Q: What does DFT-PBEsol give for the (11-20) surface of MgZnTe2 (space group P3m1) (6.6 Å film)?
A: The E_vac − E_CBM is 3.41 eV.

Task: estimate the DFT-PBE result for SnGeSe2 (space group Pmc21).
Answer: theoretical energy gap 0.61 eV